| compound | symmetry | system | functional | remark | result |
|---|---|---|---|---|---|
| ZnIn2SnO6 | R3 | - | HSE06+BSE | - | median optical transition energy 7.787 eV |
| Ni4HfSi3 | Cmm2 | - | DFT-PBEsol | - | density of electronic states g(E) within roughly 0.2 eV on either side of the Fermi level 0.387 states/eV per atom; G_Hill 36.27 GPa; Young's modulus (Voigt–Reuss–Hill average) 100.3 GPa; Poisson's ratio (Hill) 0.382; polycrystalline longitudinal elastic wave velocity vl 4.846 km s⁻¹; isotropic aggregate VS 2.115 km s⁻¹ |
| Mg2Ge2P3As | C2 | - | hybrid DFT (HSE06) | - | calculated band gap Eg 2.05 eV |
| ZnMnF6 | P312 | - | WC | - | average volume per atom 11.1 A^3/atom |
| RhCo3 | Imm2 | - | DFT (LDA) | - | density of electronic states g(E) within roughly 0.2 eV on either side of the Fermi level 1.253 states/eV per atom; average Fermi velocity 2.560 10⁵ m/s; spin polarization ratio near the Fermi energy -2.73 %; maximum atom-resolved spin moment 1.621 μB; magnetocrystalline anisotropy energy (positive for an easy axis) -0.059 meV atom⁻¹; magnetocrystalline anisotropy constant K (K > 0 for an easy axis) -0.862 MJ/m³ |
| MgSnZn4O6 | P3 | - | DFT-PBEsol | - | D_calc 5.378 g/cm3; average nearest-neighbor distance 1.993 angstrom; length of lattice vector a 5.723 angstrom; lattice constant c 5.448 angstrom; average distance from the Sn site to its 4 nearest neighbors 2.202 angstrom |
| ScCoC | P42/mmc | spins alternating (100) planes | DFT-PBEsol | doubtful | maximum atom-resolved spin moment 0.597 μB |
| Sr2Sn | Pnma | - | HSE06@PBE | - | calculated minimum direct band gap 0.629 eV |